Q: What does DFT-r2SCAN give for P replacing N at an edge-type threading dislocation with an a-type Burgers vector in hexagonal GaN (#186) (Burgers vector 1/3⟨11-20⟩, line along [0001], glide plane (1-100), core structure: 5/7 ring, one defect per 10.4 Å of line) (remark: this method missed its lab check in Si)?
A: The segregation energy to the dislocation with E_F at VBM + 1.14 eV, sign chosen so that positive means attraction is 2.91 eV and the segregation energy to the dislocation with E_F at VBM + 1.99 eV, sign chosen so that positive means attraction is 2.86 eV.

Q: What does dielectric-dependent r2SCAN hybrid on r2SCAN geometries give for Cu_Si at the C-core 30° Shockley partial in the basal plane of hexagonal SiC (#186) (4H polytype, Burgers vector 1/3⟨1-100⟩, line along ⟨11-20⟩, glide plane (0001), core structure: glide set, with its core atoms paired along the line, one defect per 12.3 Å of line) (remark: the same calculation in r2SCAN missed its lab check in Si)?
A: The binding energy to the dislocation in charge state -1 (positive = attractive) is 1.78 eV.

Q: What does DFT-r2SCAN give for Ta_i at the interstitial-type Frank partial in cubic Si (#227) (Burgers vector 1/3⟨111⟩, line along ⟨110⟩, fault plane (111), core structure: 5/7 ring, with every atom fourfold, one defect per 15.4 Å of line) (remark: this method missed its lab check)?
A: The segregation energy to the dislocation with E_F at VBM + 0.16 eV, sign chosen so that positive means attraction is 1.44 eV and the segregation energy to the dislocation with E_F at VBM + 0.42 eV, sign chosen so that positive means attraction is 1.46 eV.

Q: What does RPBE on PBEsol geometries give for In on Cu's site at the 1/2⟨110⟩ edge dislocation in Cu (Fm-3m) (Burgers vector 1/2⟨110⟩, line along ⟨112⟩, glide plane (111), one defect per 8.7 Å of line) (remark: the same calculation in r2SCAN missed its lab check)?
A: The segregation energy to the dislocation, sign chosen so that positive means attraction is 0.38 eV.

Task: estimate the RPBE on PBEsol geometries result for Ta_Al at the 60° 1/2⟨110⟩ dislocation in cubic Al (#225) (b = 1/2⟨110⟩, line direction ⟨110⟩, slip plane (111), defect spacing of 8.5 Å along the line) (remark: the same calculation in r2SCAN missed its lab check; only the best place tried, as it's hardly bound or is repelled).
Answer: segregation energy to the dislocation, sign chosen so that positive means attraction -0.01 eV

Q: What does DFT-PBEsol give for Cu_Ir at the 60° 1/2⟨110⟩ dislocation in cubic Ir (#225) (b = 1/2⟨110⟩, line direction ⟨110⟩, slip plane (111), defect spacing of 8.1 Å along the line) (remark: the same calculation in r2SCAN missed its lab check in other metals)?
A: The segregation energy to the dislocation, sign chosen so that positive means attraction is 0.59 eV.

Q: What does DFT-r2SCAN give for Ga on As's site at the Ga core of the 90° Shockley partial in GaAs (F-43m) (Burgers vector 1/6⟨112⟩, line along ⟨110⟩, glide plane (111), core structure: glide set, with the double-period reconstruction, one defect per 16.0 Å of line) (remark: this method missed its lab check in Si)?
A: The defect–dislocation interaction energy at E_F = E_g/2 above the VBM, attraction counted as positive, charge 0 at the core and -1 in bulk is 1.18 eV, the binding energy to the dislocation in charge state +1 (positive = attractive) is 1.58 eV and the binding energy to the dislocation in charge state 0 (positive = attractive) is 1.45 eV.

Q: What does r2SCAN on PBEsol geometries give for Rh-site Ru impurity at the edge dislocation (b = 1/2⟨110⟩) in cubic Rh (#225) (b = 1/2⟨110⟩, line direction ⟨112⟩, slip plane (111), defect spacing of 9.3 Å along the line) (remark: this method missed its lab check in other metals; only the best place tried, as it's hardly bound or is repelled)?
A: The segregation energy to the dislocation, sign chosen so that positive means attraction is 0.02 eV.